## bixbyite In2O3 (#206), vacancy–titanium defect pair (Vac_In–Ti_In), Q = -2 e, one In site with CN = 6, d(In–O) = 2.18 Å, the other with CN = 6, d(In–O) = 2.13–2.23 Å
r²SCAN results
remark: such values missed their lab check, which had only other elements
initial-state In 3d binding-energy shift from the perfect crystal (one atom 2.8 Å from the defect's centre): -0.75 eV
initial-state In 3d binding-energy shift from the perfect crystal (one atom 2.9 Å from the defect's centre): -0.68 eV
initial-state In 3d binding-energy shift from the perfect crystal (mean over 2 atoms 4.4 Å from the defect's centre): -0.99 eV
initial-state In 3d binding-energy shift from the perfect crystal (one atom 5.0 Å from the defect's centre): -1.01 eV

## Al8SbAs7 (#216), chlorine at the arsenic position, site 24g of an ordered alloy, 4 Al neighbours, ⟨d⟩ = 2.47 Å
r2SCAN with HSE06 band edges results
highest stable charge: 2 e
lowest stable charge: 0.00 e